Mg4AuSn (space group R-3m, #166), neutral O interstitial defect, 24-atom supercell, referenced to the pure elements by DFT-LDA (remark: doubtful: it includes the strain energy of another functional's geometry) => ΔEf -3.42 eV
Al3B3P4As2 (space group P3m1, #156), neutral As on the B site (next to 3 As and 1 P), 48-atom supercell, referenced to the pure elements by r2SCAN+D3(BJ) (remark: doubtful) => ΔEf 2.12 eV
TaNbSn (space group I4mm), neutral Nb vacancy, 27-atom cell, from the pure elements by r2SCAN+SOC => ΔEf 2.44 eV
LaCuPdSb2 (space group P4/nmm), neutral B interstitial, 40-atom cell, from the pure elements by optB88-vdW (remark: doubtful: it includes the strain energy of another functional's geometry) => ΔEf 2.57 eV
Ti2MoAu (space group P4/mmm, #123), neutral Mo on the Ti site, 32-atom supercell, referenced to the pure elements by r2SCAN+rVV10 => ΔEf 1.02 eV
MoCrPt14 (space group P4/mmm, #123), neutral Pt vacancy (site 3 of 5), 32-atom supercell, referenced to the pure elements by BEEF-vdW (remark: doubtful: it includes the strain energy of another functional's geometry) => ΔEf 1.34 eV
Sc4IrZn3 (space group P4/mmm), neutral Ir vacancy, 32-atom cell, from the pure elements by r2SCAN+rVV10+SOC => ΔEf 3.01 eV
Sn3Ge5 (space group Cm, #8), neutral Ge vacancy (site 4 of 5), 32-atom supercell, Ge-rich conditions by r2SCAN meta-GGA => ΔEf 1.70 eV